Computed values

PBEsol gives neutral interstitial Cu (Cu_{i}) in 4H-zinc sulphide (32-atom host supercell, S-rich regime) a defect formation enthalpy ΔH_f of 2.90 eV. SevenNet-0 (machine-learned potential) gives neutral interstitial O (O_{i}) in trigonal Hf3TaNb2C6 (P-3m1) (36-atom simulation cell, with respect to the elemental phases) a defect formation enthalpy ΔH_f of -0.34 eV.